DFT results

Task: estimate the PET-OMat-S (machine-learned potential) result for tetragonal CuNiMg2 (space group P4/mmm).
Answer: lowest zone-center optical phonon frequency (negative if imaginary) 122.7 cm-1

Task: estimate the r²SCAN result for Ag2In (space group C2/c).
Answer: volume 18.9 Å3/atom

Task: estimate the HSE06 result for tetragonal AuK2Cl4 (space group P4/mmm).
Answer: bulk modulus B 12 GPa

Task: estimate the PBEsol+D3(BJ) result for MgSb4O8 (space group P-1).
Answer: calculated VBM–CBM gap 1.69 eV

Task: estimate the PET-OMAD-S (machine-learned potential) result for tetragonal Pd2Zr2Ca (space group I4/mmm).
Answer: C44 24.17 GPa, ν (Hill average) 0.393, polycrystalline P-wave velocity 4.339 km/s, shear sound speed (polycrystalline) 1.820 km/s and Debye temperature ΘD from the average sound velocity 216.7 K

Q: What does r²SCAN give for orthorhombic Ti3Se (space group Cmcm) (remark: without LO-TO splitting)?
A: The highest phonon wavenumber at q = 0 (without LO–TO splitting) is 300 cm-1.

Q: What does r²SCAN give for Cu3UO4 (space group I4/mmm) (remark: doubtful)?
A: The average DOS within approximately ±0.2 eV of the Fermi level is 0.111 states/eV per atom and the electron spin polarization in an energy window around EF is 60.05 %.

Q: What does HSE06 give for Zn4SSeTe2 (space group Cm) (+3% uniaxial strain along [010], other dimensions held) (remark: without LO-TO splitting)?
A: The highest phonon wavenumber at q = 0 (without LO–TO splitting) is 285 cm-1.